Simulation summary

At the r2SCAN meta-GGA level, an ordered alloy with silicon at a site fraction x = 1/8 on the nitrogen sublattice of AlN (space group P63mc) (WZ structure, P3m1 Al8N7Si cell, charge state q = 0, (10-10)[-12-10] shear loading, other σij = 0) shows a volume change (at 21% shear strain) of -2.0 %, a volume change (at 24.5% shear strain) of -2.6 %, a volume change (at 26.6% shear strain) of -3.0 %, a volume change (at 27.4% shear strain) of -3.1 %, a volume change (at 28% shear strain) of -3.2 % and a volume change (at 28.9% shear strain) of -3.3 %. At the r2SCAN meta-GGA level, Ir (space group Fm-3m) (in tension along [211], other stresses relaxed) (remark: past the first instability in r2SCAN) shows a volume change (at 7.5% tensile strain) of 4.3 %, a volume change (at 10% tensile strain) of 5.7 %, a volume change (at 12.5% tensile strain) of 6.8 %, a volume change (at 15% tensile strain) of 7.8 % and a volume change (at 17.5% tensile strain) of 8.5 %. According to r2SCAN meta-GGA, GaN (space group P63mc) (wurtzite structure, in biaxial tension in (11-20), equal strains in the plane, free along its normal) has a volume change (at 0.8% biaxial strain) of 1.1 %, a volume change (at 2% biaxial strain) of 2.9 %, a volume change (at 4% biaxial strain) of 6.0 %, a volume change (at 6% biaxial strain) of 9.3 %, a volume change (at 8% biaxial strain) of 12.9 % and a volume change (at 10% biaxial strain) of 16.6 %. At the r2SCAN meta-GGA level, NZr (space group Fm-3m) ((111)[11-2] shear loading, all other σij = 0) (remark: past the first instability in r2SCAN) shows a volume change (at 28% shear strain) of 6.3 %, a volume change (at 31.5% shear strain) of 7.8 %, a volume change (at 35% shear strain) of 9.5 %, a volume change (at 38.5% shear strain) of 11.6 %, a volume change (at 42% shear strain) of 13.8 % and a volume change (at 45.5% shear strain) of 16.4 %. According to r2SCAN meta-GGA, Mo (space group Im-3m) (uniaxial tension along [111] superimposed on a constant hydrostatic tensile stress of 2 GPa, other stress components relaxed, stress and strain relative to the hydrostatic state) has a volume change (at 1% tensile strain) of 0.3 %, a volume change (at 2.5% tensile strain) of 0.9 %, a volume change (at 5% tensile strain) of 1.8 %, a volume change (at 7.5% tensile strain) of 2.7 %, a volume change (at 10% tensile strain) of 3.6 % and a volume change (at 12.5% tensile strain) of 4.5 %. At the r2SCAN meta-GGA level, Ta (space group Im-3m) (strained along the (100) plane normal, no lateral cell relaxation) (remark: past the first instability in r2SCAN) shows a volume change (at 39% tensile strain) of 39.0 %, a volume change (at 42% tensile strain) of 42.0 %, a volume change (at 45% tensile strain) of 45.0 %, a volume change (at 48% tensile strain) of 48.0 %, a volume change (at 51% tensile strain) of 51.0 % and a volume change (at 54% tensile strain) of 54.0 %. According to r2SCAN meta-GGA, NiSi (space group Pnma) (structure type MnP, b < a < c, shear plane (010), shear direction [001], all other σij = 0) has a volume change (at 1.4% shear strain) of 0.0 %, a volume change (at 3.5% shear strain) of 0.1 %, a volume change (at 7% shear strain) of 0.3 %, a volume change (at 8.8% shear strain) of 0.6 %, a volume change (at 10.5% shear strain) of 0.9 % and a volume change (at 11.2% shear strain) of 1.1 %. At the r2SCAN meta-GGA level, Ti (space group P63/mmc) (in shear on (0001) along [1-100], other stresses relaxed) (remark: in r2SCAN the structure is unstable, or nearly so, even before it's strained) shows a volume change (at 19.2% shear strain) of -0.4 %, a volume change (at 20.1% shear strain) of -0.4 % and a volume change (at 21% shear strain) of 0.5 %. According to r2SCAN meta-GGA, CaF2 (space group Fm-3m) (fluorite structure, uniaxial tension along [110], all other stress components relaxed) has a volume change (at 1% tensile strain) of 0.4 %, a volume change (at 2.5% tensile strain) of 1.0 %, a volume change (at 5% tensile strain) of 2.1 %, a volume change (at 7.5% tensile strain) of 3.4 % and a volume change (at 10% tensile strain) of 4.7 %. According to r2SCAN meta-GGA, W (space group Im-3m) (in shear on (112) along [11-1], other stresses relaxed) (remark: past the first instability in r2SCAN) has a volume change (at 31.5% shear strain) of 3.9 %, a volume change (at 35% shear strain) of 4.6 %, a volume change (at 38.5% shear strain) of 5.3 % and a volume change (at 42% shear strain) of 6.0 %. At the r2SCAN meta-GGA level, Cu (space group Fm-3m) (strained along the (100) plane normal, no lateral cell relaxation) (remark: past the first instability in r2SCAN) shows a volume change (at 18% tensile strain) of 18.0 %, a volume change (at 21% tensile strain) of 21.0 %, a volume change (at 21.8% tensile strain) of 21.8 %, a volume change (at 22.5% tensile strain) of 22.5 %, a volume change (at 24% tensile strain) of 24.0 % and a volume change (at 27% tensile strain) of 27.0 %. At the r2SCAN meta-GGA level, CdTe (space group F-43m) (stretched along [100], otherwise unconstrained) (remark: past the first instability in r2SCAN) shows a volume change (at 47.5% tensile strain) of 9.8 %. At the r2SCAN+rVV10 level, C (space group P63/mmc) (graphite-type, shear plane (0001), shear direction [2-1-10], all other σij = 0) shows a volume change (at 1.4% shear strain) of 0.0 %, a volume change (at 3.5% shear strain) of 0.1 %, a volume change (at 7% shear strain) of 0.2 %, a volume change (at 8.8% shear strain) of 0.4 %, a volume change (at 10.1% shear strain) of 0.5 % and a volume change (at 10.5% shear strain) of 0.5 %. According to r2SCAN meta-GGA, MoSi2 (space group I4/mmm) (C11b structure, in shear on (013) along [100], other stresses relaxed) has a volume change (at 20% shear strain) of 3.5 %, a volume change (at 21% shear strain) of 3.9 %, a volume change (at 21.9% shear strain) of 4.3 %, a volume change (at 22.8% shear strain) of 4.8 % and a volume change (at 24.5% shear strain) of 6.5 %. According to r2SCAN meta-GGA, CSi (space group F-43m) ((111)[11-2] shear loading, all other σij = 0) has a volume change (at 21% shear strain) of -1.1 %, a volume change (at 24.5% shear strain) of -1.6 %, a volume change (at 28% shear strain) of -2.1 %, a volume change (at 31.5% shear strain) of -2.7 %, a volume change (at 35% shear strain) of -3.3 % and a volume change (at 38.5% shear strain) of -4.0 %. At the r2SCAN meta-GGA level, Rh (space group Fm-3m) (strained along the (100) plane normal, no lateral cell relaxation) (remark: run without spin, though a magnetic state lies lower at the highest stress) shows a volume change (at 1.2% tensile strain) of 1.2 %, a volume change (at 3% tensile strain) of 3.0 %, a volume change (at 6% tensile strain) of 6.0 % and a volume change (at 9% tensile strain) of 9.0 %. According to r2SCAN meta-GGA, NTa (space group P-6m2) (structure type WC, shear plane (10-10), shear direction [-12-10], other σij = 0) has a volume change (at 1.4% shear strain) of 0.0 %, a volume change (at 3.5% shear strain) of 0.1 %, a volume change (at 7% shear strain) of 0.2 %, a volume change (at 10.5% shear strain) of 0.5 %, a volume change (at 14% shear strain) of 0.8 % and a volume change (at 17.5% shear strain) of 1.2 %. According to r2SCAN meta-GGA, AlNi (space group Pm-3m) (relaxed [100] tensile loading at a fixed hydrostatic pressure of 4 GPa, with the pressurized crystal as the stress and strain reference) (remark: past the first instability in r2SCAN) has a volume change (at 40% tensile strain) of 11.4 %, a volume change (at 42.5% tensile strain) of 12.9 %, a volume change (at 45% tensile strain) of 14.5 %, a volume change (at 47.5% tensile strain) of 16.0 %, a volume change (at 50% tensile strain) of 17.6 % and a volume change (at 52.5% tensile strain) of 19.3 %. According to r2SCAN meta-GGA, Si2Ti (space group Fddd) (structure type C54, axis convention c > a > b, shear plane (001), shear direction [100], other σij = 0) has a volume change (at 21% shear strain) of 0.1 %, a volume change (at 24.5% shear strain) of 0.4 %, a volume change (at 26.2% shear strain) of 0.6 % and a volume change (at 28% shear strain) of 0.8 %. At the r2SCAN meta-GGA level, Si (space group Fd-3m) (under a constant hydrostatic tension of 2 GPa, in shear on (111) along [11-2], other stresses relaxed, stress and strain counted from the hydrostatic state) shows a volume change (at 42% shear strain) of -6.6 % and a volume change (at 45.5% shear strain) of -7.6 %. At the r2SCAN meta-GGA level, La2O3 (space group P-3m1) (A-type structure, in tension along [10-10], other stresses relaxed) shows a volume change (at 1% tensile strain) of 0.2 %, a volume change (at 2.5% tensile strain) of 0.5 %, a volume change (at 5% tensile strain) of 1.2 %, a volume change (at 7.5% tensile strain) of 2.1 %, a volume change (at 10% tensile strain) of 3.2 % and a volume change (at 12.5% tensile strain) of 4.4 %. According to r2SCAN meta-GGA, Pt (space group Fm-3m) ((001)[110] shear loading, all other σij = 0) (remark: a lower, probably false magnetic state was set aside) has a volume change (at 1.4% shear strain) of 0.0 % and a volume change (at 3.5% shear strain) of 0.1 %. According to r2SCAN meta-GGA, InP (space group F-43m) (strained along the (100) plane normal, no lateral cell relaxation) has a volume change (at 36% tensile strain) of 36.0 %, a volume change (at 39% tensile strain) of 39.0 %, a volume change (at 42% tensile strain) of 42.0 % and a volume change (at 45% tensile strain) of 45.0 %. At the r2SCAN meta-GGA level, Ge (space group Fd-3m) ((111)[1-10] shear loading, all other σij = 0) shows a volume change (at 1.4% shear strain) of 0.0 %, a volume change (at 3.5% shear strain) of 0.0 %, a volume change (at 7% shear strain) of 0.0 %, a volume change (at 10.5% shear strain) of 0.0 %, a volume change (at 14% shear strain) of 0.0 % and a volume change (at 17.5% shear strain) of -0.2 %.